DFT results

Calculations on MnNi2CuN (space group P4/mmm) with PBEsol+DMFT (remark: not the ground state) yield a largest lasting moment of a d shell in the paramagnet of 3.447 μB and a largest instantaneous moment of a d shell of 3.620 μB.
With PBEsol+DMFT, we obtain for hexagonal VTe2 (space group No. 186) a largest lasting moment of a d shell in the paramagnet of 1.272 μB, a largest instantaneous moment of a d shell of 2.242 μB and a mass enhancement of the quasiparticles of 2.353.